r2SCAN+rVV10 predicts that a freestanding HfO2 membrane with (011) faces and 8 cation layers, derived from the monoclinic P21/c polymorph (surface cell: 2 × 1, adsorbates: none) (remark: not checked against measurements) has a surface energy (mean of both faces) of 2.0 J/m², an energy relative to the bulk monoclinic (P21/c) phase of 576.8 meV per cation and a magnitude of the difference between its faces' vacuum levels of 0.00 eV.
transition-state theory on r2SCAN+rVV10 gives the reaction N-H* + Hf(NO3)4 → N-Hf(NO3)3* + HNO3 on β-Si3N4(0001) with 6.0 OH and 6.0 NH per nm² (1.50 nm² cell, gas at 10 Pa) (remark: this method missed its lab check on sticking probabilities; includes a surface proton's move; other bonds change too; the slab has a lower form; with estimated vibrations) a log10 of the prefactor of the reaction from the adsorbed state in s⁻¹ (250 °C) of 12.1 and a log10 of the rate constant of the reaction from the adsorbed state in s⁻¹ (250 °C) of -10.1.
PBE0-D3(BJ)//ωB97X-D3(BJ) predicts that gaseous Rh(SiH3) (name: (silyl)rhodium) (remark: the singlet is spin-contaminated, so the true gap may differ much) has an electronic energy of the singlet relative to the triplet of 0.25 eV.
rev-vdW-DF2 gives an ordered monolayer of the sulfonic acid C8H18O3S (R-SO3H → RSO3* + ½ H2, R = octyl) on clean Mo(110) single-crystal surface (molecules packed at 4.09 per nm², 2 to a cell) (remark: this kind of calculation missed its lab check) a monolayer thickness (from the uncoated surface's top atom to the molecules', not counting H) of 10.9 Å.
PBE0-D3(BJ)//ωB97X-D3(BJ) gives the gas-phase ligand exchange Pt(MeCp)(CH3)3 + BH3 → PtH(MeCp)(CH3)2 + BH2CH3 (remark: not checked against measurements) an activation enthalpy at 298 K (from separated reactants, singlet path) of 45.5 kJ/mol.
r2SCAN+rVV10 on r2SCAN geometries predicts that cleavage on the (311) plane of MgO (Fm-3m) (cleaved between atomic layers 0.63 Å apart, one surface O-terminated and the other Mg-terminated) (remark: not checked against measurements) has a peak traction (in rigid separation, estimated at r2SCAN's peak opening) of 43.2 GPa.
B2GP-PLYP-D3(BJ)//ωB97X-D3(BJ) gives the gas-phase dissociative electron attachment e⁻ + HfCpCl3 → HfCl3 + Cp⁻ (remark: not checked against measurements) a thermochemical threshold energy at 0 K of 2.86 eV.
r2SCAN+rVV10//rev-vdW-DF2 gives the decomposition step of surface-bound cyclic C(CH2CH3)CH2CH2CH2CH to cyclic C(CH2CH3)CH2CH2CHCH plus adsorbed H on Ir(111) (remark: the same calculation in rev-vdW-DF2 missed its lab check) an activation barrier from the adsorbed reactant of 0.39 eV and an energy of the transition state relative to the gas-phase reactant of -1.44 eV.
r2SCAN+rVV10 gives one titanium atom on an unsupported hexagonal BN monolayer with a 21.8° tilt boundary of five- and seven-membered rings, with B-B bonds (remark: not checked against measurements; assumes that the spin changes freely) a barrier to pass through the sheet from where it lands (from above) of 2.33 eV and a barrier to pass through the sheet from where it lands (from below) of 2.41 eV.
B3LYP-D4/C-PCM with 12 explicit outer waters predicts that the [AuCl(H2O)3]²⁺ complex in water (square-planar configuration, multiplicity 1) has a mean bond length from Au to Cl of 2.288 Å, a mean bond length from Au to water of 2.021 Å, a number of hydrogen bonds donated to the outer waters of 6 and a number of hydrogen bonds accepted from the outer waters of 1.
PBEsol on r2SCAN geometries predicts that slip by 1/2[1-10] on (111) in ZnSe (F-43m) (shuffle-type slip, 10×10²⁰ h⁺/cm³ of free carriers) (remark: not checked against measurements) has a unstable stacking fault energy (also relaxed sideways) of 696 mJ/m².
r2SCAN+rVV10//rev-vdW-DF2 gives Si(CH3)3(OC(CF3)(CHC(CF3)(O))) on Ru(0001) (remark: the same calculation in rev-vdW-DF2 missed its lab check) an adsorption energy (negative if bound) of -3.53 eV and a formation energy (against CH4(g), SiH4(g), H2O(g), HF(g) and H2(g)) of 7.19 eV.
CCSD(T)//ωB97X-D3(BJ) predicts that electron-induced dipolar dissociation (DD) of an isolated AsO molecule into As⁺ and O⁻ (remark: not checked against measurements; an atom's spin-orbit lowering may be too small) has a thermochemical threshold energy at 0 K of 13.24 eV.
scalar-relativistic Hartree-Fock gives the isolated neutral Mn–W diatomic system (most stable electronic state found, E = 0 for the dissociated atoms) (remark: not checked against measurements) an interaction energy (0.3 Å apart) of 10181.4 eV, an interaction energy (0.35 Å apart) of 6765.2 eV, an interaction energy (0.4 Å apart) of 4584.6 eV, an interaction energy (0.45 Å apart) of 3188.4 eV, an interaction energy (0.5 Å apart) of 2280.9 eV and an interaction energy (0.6 Å apart) of 1234.8 eV.
ωB97X-D3(BJ) gives the transition state of the gas-phase silylation Ru(MeCp)2 + SiH4 → Ru(MeCp)(SiH3) + MeCpH (singlet path, step 1 of 2; MeCpH: 1-methylcyclopentadiene) a magnitude of the imaginary frequency of 212 cm-1, a Ru-H distance (additional bond between the two reactants) of 1.97 Å, a Ru-H Mayer bond order (additional bond between the two reactants) of 0.19 and a total Hirshfeld charge on the first reactant's atoms of 0.09 e.
r2SCAN+rVV10//rev-vdW-DF2 predicts that SiBrN(CH3)2_ads → SiN(CH3)2_ads + Br_ads on silicon-terminated Mo3Si(110) (remark: the same calculation in rev-vdW-DF2 missed its lab check) has an activation barrier from the adsorbed reactant of 0.53 eV.